| Formula | Space group | System | Functional | Largest long-lived d-shell local moment in the paramagnetic state [μ_B] | Largest unscreened (instantaneous) d-shell local moment [μ_B] | Quasiparticle mass renormalisation |
|---|---|---|---|---|---|---|
| Co3PtNi3 | P63/m | (0001) surface, 10.2 Å film | PBEsol+DMFT | 1.528 | 1.862 | 3.146 |